* Hf2Ag (Cmmm): MS2 (remark: doubtful: it includes the strain energy of another functional's geometry) formation energy 0.11 eV per atom
* TiSiO4 (Cmmm), +2% axial strain in the [001] direction: rigid-ion Morse (force field) volume 9.4 Å³ per atom
* Nb2CS2, 2D sheet, uniaxial strain εxx = +1%, x ∥ shortest lattice vector: DFT-LDA work function 5.75 eV
* Sc2RuFeO6 (R3): WC magnetic moment 0.38 μB per atom